| formula | space group | case | theory | remark | result |
|---|---|---|---|---|---|
| orthorhombic MgZnSe2 | Pmc21 | - | LDA | - | hole mass (harmonic mean over directions) 0.359 m_e |
| monoclinic BeHgZn3Se5 | C2 | ordered Imm2 structure with 40% unlike-atom pairs | r2SCAN | - | volume 22.8 Å³/atom |
| monoclinic CuTi2Te4 | C2/m | - | PET-OMat-S (machine-learned potential) | - | lowest optical phonon at the zone centre (negative if imaginary) 53.81 cm⁻¹ |
| monoclinic Zr4Pt4SnGeSi2 | Pm | +2.4% strain along [001], no Poisson relaxation | HSE06 | doubtful | mean electron mass 0.91 m_e |
| tetragonal NbPdNO | P4/nmm | - | r2SCAN | - | density of states within about 0.2 eV of the Fermi level 0.485 states/eV per atom |
| orthorhombic Sn3HfO8 | C222 | - | r2SCAN | - | energy of formation -2.27 eV/atom |
| SnCd3Se4 | I4/mmm | - | PET-OMat-S (machine-learned potential) | - | shear modulus (Hill average) 26.78 GPa; Young's modulus (Hill average) 69.15 GPa; elastic constant C11 97.09 GPa; elastic constant C12 29.24 GPa; elastic constant C13 34.46 GPa; elastic constant C33 107.1 GPa |
| Sr3Bi2Te6 | R-3m | - | HSE06+D3 | - | density 6.084 g/cm³; mean distance to the nearest neighbour 3.215 Å; lattice constant a 4.562 Å; lattice constant c 65.71 Å; mean distance from the Te site to its first shell of neighbours 3.253 Å |
| Ba2Au2Sn | C2/c | - | HSE06 | - | density of states within about 0.2 eV of the Fermi level 0.185 states/eV per atom |
| trigonal WTi2SiC4 | P3m1 | - | PBEsol | - | energy of formation 0.07 eV/atom |
| tetragonal OsIn3 | P42/mnm | - | HSE06 | - | theoretical smallest direct gap 1.267 eV; hole mass (harmonic mean over directions) 0.462 m_e |
| rhombohedral MgTi3Ru4 | R-3m | +2% (0001) biaxial strain | LDA | - | density of states within about 0.2 eV of the Fermi level 0.642 states/eV per atom |